DFT results

crystal; symmetry; case; functional; remark; top zone-centre optical mode [cm-1]
Ca₂ZnO₂Br₂; #12; -; MACE-MPA-0 (machine-learned potential); without LO-TO splitting; 650
CaFe₂I₆; #12; at the lattice parameters of PbFe₂I₆; rVV10; "doubtful: the cell isn't fully relaxed; without LO-TO splitting"; 211
MoVN2; P-6; -; PBEsol; without LO-TO splitting; 654
TiSiO₄; #82; -1% (001) biaxial strain; PBEsol; without LO-TO splitting; 1078
MgYCu₃Ag; #160; -; r2SCAN; without LO-TO splitting; 251
HfZr2S2Se4; P3m1; +1.5% biaxial strain in the (0001) plane; r²SCAN+D3(BJ); without LO-TO splitting; 312
Sc₃AgGa₂; #123; -; HSE06; without LO-TO splitting; 224
MgSe₂; #58; -; PBEsol; without LO-TO splitting; 272